formula; system; functional; remark; position of the vertical 0 → -1 level above the top of the valence band of Si0.25Ge0.75 [eV]; E_rel (q: 0 → -1, after the vertical transition) [eV]; configuration-coordinate difference ΔQ between the 0 and -1 charge states [amu^½ Å]
Ge_2Si≡Ge• defect near the interface of SiO2 on unstrained Si0.25Ge0.75(001); z = 0.5 Å into Si0.25Ge0.75, with z = 0 at interface 2; HSE06; "one site in one model; this method failed its lab check on Si and SiC"; 0.56; 0.55; 4.7